Computed values

harmonic transition-state theory on rev-vdW-DF2 gives the surface step Si2H6* + Br* → SiH3SiH2* + HBr* on the Si-terminated NbSi2(10-12) surface carrying 6.5 preadsorbed Br per nm² (slab area 1.53 × 10⁻¹⁴ cm² per cell) (remark: this method missed its lab check on clean surfaces' barriers; the surface itself rearranges; the layer rearranges into a higher form than its reference, and a lower one may exist; an adsorbed state may be short-lived; the barrier may be too high, as the path starts above the reactants' lowest state) a base-10 logarithm of the per-site reverse rate constant in s⁻¹ at 300 °C and unit coverages of -3.2. harmonic transition-state theory on r2SCAN+rVV10//rev-vdW-DF2 gives the reaction Ir(Me-amd)(CO)* → Ir(Me-amd)* + CO* on Si-terminated IrSi(011) (axes b < a < c) precovered with 15.3 Si per nm² (1.57 nm² cell, Me-amd: N,N'-dimethylacetamidinate) (remark: the same calculation in rev-vdW-DF2 missed its lab check on clean surfaces' barriers; the surface itself rearranges; the layer rearranges into a higher form than its reference, and a lower one may exist; the layer is metastable) a base-10 logarithm of the per-site reverse rate constant in s⁻¹ at 300 °C and unit coverages of 3.5. harmonic transition-state theory on RPBE//rev-vdW-DF2 predicts that SiBr2I2* scission to SiBr2I* + I* on Si-terminated ZrSi2 (021) (axis convention c < a < b) has a base-10 logarithm of the per-site reverse rate constant in s⁻¹ at 300 °C and unit coverages of 1.6 and a log10 of the reaction probability per incident gas molecule at 300 °C of -6.7. harmonic transition-state theory on rev-vdW-DF2 predicts that the surface step AlH(CH3)2(ads) → AlH(CH3)(ads) + CH3(ads) on Al/Rh-terminated RhAl(110) with a preadsorbed PF3 coverage of 3.0 nm⁻² (slab area 1.01 × 10⁻¹⁴ cm² per cell) (remark: this method missed its lab check on clean surfaces' barriers; a bond is so stretched that an adsorbate may be little more than its pieces; the layer rearranges into a higher form than its reference, and a lower one may exist) has a base-10 logarithm of the per-site reverse rate constant in s⁻¹ at 300 °C and unit coverages of 5.9.